Simulation summary

formula & space group & system & theory & E(ε) − E(0) [meV per atom] & uniaxial stress σ (positive in tension) [GPa] \\
\hline
MoSSe & P-6m2, #187 & -2.4% strain along [1-100], no Poisson relaxation & LDA & 7.655 & -5.756 \\